Calculated properties

Calculations on the reaction Al(CH3)3Cl* → Al(CH3)2Cl* + CH3* on Al-terminated Al3Ta(110) with harmonic transition-state theory on rev-vdW-DF2 (remark: this method missed its lab check on barriers; an earlier saddle may be higher) yield a 200 °C forward rate constant, log10(k/s⁻¹) of 9.1, a 300 °C forward rate constant, log10(k/s⁻¹) of 9.8, a 400 °C forward rate constant, log10(k/s⁻¹) of 10.3 and a log10 of the reverse reaction rate per site in s⁻¹ at unit coverages and 300 °C of 4.8.
Calculations on CF3(ads) → CF2(ads) + F(ads) on the Ru(0001) surface with harmonic transition-state theory on optB88-vdW//rev-vdW-DF2 (remark: the same calculation in rev-vdW-DF2 missed its lab check on barriers) yield a 200 °C forward rate constant, log10(k/s⁻¹) of 11.9, a 300 °C forward rate constant, log10(k/s⁻¹) of 12.1, a 400 °C forward rate constant, log10(k/s⁻¹) of 12.2 and a log10 of the reverse reaction rate per site in s⁻¹ at unit coverages and 300 °C of 6.9.